Calculated properties

Within r2SCAN, 2H-silver gallium oxide is found to have a mh (∥ ab) of 1.6 m₀ and a hole effective mass along c of 2.0 m₀.

monoclinic InSbO4 (indium antimonate) in P21/c was studied in r2SCAN, where its mh at 10° to the (001) plane normal equals 1.4 m₀, its hole effective mass along [010] equals 1.5 m₀ and its hole band mass in a direction inclined at 10° to [100] equals 3.5 m₀.

Within r2SCAN, trigonal Eu2MgH6 in P-3m1 is found to have a mh (∥ ab) of 2.9 m₀ and a hole effective mass along c of 0.57 m₀.

trigonal Ca2SeBr2 in P-3m1 was studied in r2SCAN+rVV10, where its mh (∥ ab) equals 1.0 m₀ and its hole effective mass along c equals 24 m₀.

monoclinic Ca6AsP2Cl3 in C2/m was studied in r2SCAN+rVV10, where its a-axis hole mass mh,a equals 1.6 m₀, its hole effective mass along [010] equals 1.6 m₀ and its hole effective mass mh* normal to the (001) plane equals 3.5 m₀.

orthorhombic Fr2MgSe2 in Ibam was studied in r2SCAN+rVV10, where its hole effective mass along [010] equals 1.1 m₀, its hole effective mass along c equals 1.5 m₀ and its a-axis hole mass mh,a equals 2.2 m₀.

Within r2SCAN+rVV10, hexagonal CsMgI3 (cesium magnesium iodide) in P63/mmc is found to have a mh (∥ ab) of 0.89 m₀ and a hole effective mass along c of 1.6 m₀.

Within r2SCAN+U, tetragonal Sr2BiCoO6 in I4/m is found to have a mh (∥ ab) of 0.66 m₀.

Within r2SCAN+U, ZnCr(BO3)2 in R-3 is found to have a mh (∥ ab) of 3.0 m₀ and a hole effective mass along c of 4.5 m₀.

trigonal NaBaPO4 in P3m1 was studied in r2SCAN, where its mh (∥ ab) equals 2.0 m₀.

Li2PdSe2 in Cmc21 was studied in r2SCAN, where its hole effective mass along c equals 0.70 m₀, its a-axis hole mass mh,a equals 1.6 m₀ and its hole effective mass along [010] equals 1.8 m₀.

monoclinic NaUIBr4 in C2/m was studied in r2SCAN+U, where its effective hole mass 5° away from the [101] direction equals 15 m₀.

Within r2SCAN, triclinic Fr4PdSi2O7 in P-1 is found to have a hole effective mass along [111] of 3.5 m₀.

TlMnCrCl6 in P312 was studied in r2SCAN+U+rVV10, where its mh (∥ ab) equals 1.8 m₀ and its hole effective mass along c equals 1.4 m₀.

calcite-type zinc carbonate was studied in r2SCAN, where its mh (∥ ab) equals 1.5 m₀ and its hole effective mass along c equals 3.6 m₀.

orthorhombic Sr5(BO3)3Br in C2221 was studied in r2SCAN, where its hole effective mass along c equals 1.8 m₀ and its a-axis hole mass mh,a equals 2.7 m₀.